Compound, Case, Theory, Remark, Infrared intensity per cell for polarization perpendicular to the surface [km/mol]
α-cristobalite SiO2(101) with 4.9 single silanols per nm², "band of the antisymmetric deformation of CH3 bonded to N (4 modes per cell) at the reacting site before the step O-Hf(C5H5)(NMe2)(OH)* + H2O → O-Hf(C5H5)(OH)2* + HNMe2 (earlier: HfCp(NMe2)3 binds at O-H and loses NMe2 as HNMe2, then H2O replaces the grafted group's NMe2 with OH, releasing HNMe2), 1.6 nm² cell", rev-vdW-DF2, not checked against measurements, 5.6
2×1-reconstructed (100) face of silicon with one hydrogen atom chemisorbed on every dimer atom, "band of the Si-H stretch of SiH bonded to three Si (5 modes per cell) at the reacting site before the step Si-H* + Ir(acac)3 → Si-Ir(acac)2* + Hacac, 1.2 nm² supercell", DFT-PBEsol, not checked against measurements, 68